Computed values

Formula & Symmetry & Case & Theory & Remark & Result \\
\hline
Ca3Pd & Pnma & (100) surface, 7.7 Å film & r2SCAN & - & work function 2.6 eV \\
Ti3Cu2Ga & P4/mmm & (110) surface, 7.9 Å film & r2SCAN & - & density of states within about 0.2 eV of the Fermi level 1.207 states/eV per atom \\
tetragonal Cs5HBr4 & I4/mmm & - & PET-OMat-S (machine-learned potential) & - & volume 48 Å³/atom \\
Rb2MgHF3 & Immm & (100) surface, 4.0 Å film & HSE06 & - & distance between the film's outermost nuclei 3.373 Å; shortest distance between two atoms 1.926 Å \\
Fe8Ir & I4/mmm & (100) surface, 8.5 Å film & PBEsol & - & work function 4.1 eV \\
tetragonal Sc4RuIr3 & I4/mmm & Va_{Ru}^× defect, 32-atom cell, μ_i = μ_i(pure element) & r2SCAN+D3(BJ)-ATM+SOC & doubtful: it includes the strain energy of another functional's geometry & formation energy 1.5 eV \\
tetragonal Ta3MnRu2 & P4/mmm & - & HISS & - & computed band gap 0.0 eV \\
Bi2S3 & R-3c & (0001) surface, 9.3 Å film & r2SCAN+D4 & - & surface energy 0.4 J/m2 \\
MoRu6 & - & (001) film, ~12 Å thick ({210} of the parent cubic lattice) & PBEsol & - & density of states within about 0.2 eV of the Fermi level 1.162 states/eV per atom \\
tetragonal Zr2PdAl & P4/mmm & Hf_{Zr} defect, substitution level 1/16 & r2SCAN+rVV10 & - & substitution energy 0.1 eV \\
tetragonal Cs2NiH4(1 0 0) slab & I4/mmm & slab thickness = 15.2 Å & LDA & doubtful: it includes the strain energy of another functional's geometry & surface energy 0.2 J/m2 \\
monoclinic Al2Si2O7 & P21/c & Va_{O}^× defect (site 3 of 4), simulation box of 44 atoms & LDA & - & computed widest gap near the Fermi level 4.632 eV; computed gap between filled and empty levels 4.632 eV \\
monoclinic AgInSe2O8 & C2/m & - & PBEsol+D3 & - & electron effective mass 0.42 m_e \\
orthorhombic Ca2LaIr(0 1 0) slab & Pnma & slab thickness = 9.6 Å & HSE12s & - & work function 2.6 eV \\
monoclinic CdZn3O4 & P21 & F_{O} defect (site 1 of 4), substitution level 1/16 & r2SCAN & - & lattice constant a 5.815 Å; lattice constant b 5.414 Å; lattice constant c 6.760 Å; mean distance from the doped site to its 4 nearest neighbours 2.183 Å; change in volume per atom 0.071 % \\
HfRhAl & Pnma & (010) surface, 8.5 Å film & HSE06 & - & computed band gap 0.0 eV \\